Q: What does r2SCAN give for copper indium oxide (C2, monoclinic) (remark: doubtful: it includes the strain energy of another functional's geometry)?
A: The formation energy is -1.1 eV per atom.

Q: What does SCAN+rVV10 give for Hf8Pt (I4/mmm, tetragonal) (remark: doubtful: it includes the strain energy of another functional's geometry)?
A: The formation energy is -0.2 eV per atom.

Q: What does r2SCAN give for HfTi2Zn2Al2 (C2/m, monoclinic)?
A: The formation energy is -0.3 eV per atom.

Q: What does MACE-MPA-0 (machine-learned potential) give for CuAg4Zn4 (I4/mmm, tetragonal)?
A: The formation energy is 0.0 eV per atom.

Q: What does MS2 give for AuNi2Sn3 (P63/mmc) (remark: doubtful: it includes the strain energy of another functional's geometry)?
A: The formation energy is -0.3 eV per atom.

Task: estimate the r2SCAN result for CdCr2TiO6 (R3).
Answer: formation energy -2.4 eV per atom

Task: estimate the BEEF-vdW result for Sb3GaPAs3 (Cm) (remark: doubtful: it includes the strain energy of another functional's geometry).
Answer: formation energy 0.1 eV per atom

Task: estimate the rSCAN result for RbVCl6 (C2/m, monoclinic) (remark: doubtful: it includes the strain energy of another functional's geometry).
Answer: formation energy -1.5 eV per atom

Task: estimate the LDA result for Ga2Sb2Se3Te3 (P2/m).
Answer: formation energy -0.2 eV per atom

Task: estimate the r2SCAN result for CsPo (Fm-3m, cubic).
Answer: formation energy -0.4 eV per atom

Q: What does revTPSS give for FePTe (P21/c) (remark: doubtful: it includes the strain energy of another functional's geometry)?
A: The formation energy is -0.4 eV per atom.

Task: estimate the MACE-MPA-0 (machine-learned potential) result for TiSn3S4Te4 (C2, monoclinic).
Answer: formation energy -0.4 eV per atom

Task: estimate the RPA@PBEsol result for Ni3Ge (Fm-3m, cubic) (remark: doubtful: it includes the strain energy of another functional's geometry).
Answer: formation energy -0.2 eV per atom
In the lab, Ni3Ge (Pm-3m) shows a formation enthalpy of -117 kJ/mol.

Task: estimate the LDA result for ordered Sr0.5Ca0.5PtAl3 (Amm2, orthorhombic) (remark: doubtful: it includes the strain energy of another functional's geometry).
Answer: formation energy -0.7 eV per atom

Task: estimate the HSE06 result for Hf2ZrCo4Ge2Si2 (Immm, orthorhombic).
Answer: formation energy -0.6 eV per atom

Q: What does PBEsol give for Nb4AgAlC2 (P-6m2)?
A: The formation energy is -0.4 eV per atom.